Calculated properties

Q: What does PBEsol give for a neutral missing scandium atom (next to 3 As, 2 Ge and 10 Sc) in As3Ge3Sc10 in P-62m (32-atom simulation cell)?
A: The density of states within about 0.4 eV of the Fermi level is 0.769 states/eV per atom.

Q: What does PBEsol give for a mercury-on-gallium substitution (5-fold site) in Au7Ga4Y3 in P-1 (1 out of 8)?
A: The density of states within about 0.4 eV of the Fermi level is 0.485 states/eV per atom.

Task: estimate the HSE12 result for a neutral titanium-on-silicon antisite (site 2 of 2) in C5MoSi2Ti2 in R3m (40-atom simulation cell).
Answer: density of states within about 0.4 eV of the Fermi level 0.161 states/eV per atom

Q: What does LAK give for a lanthanum substitutional (12-fold site) in beta-wolfram (x_La = 12.5%)?
A: The density of states within about 0.4 eV of the Fermi level is 0.820 states/eV per atom.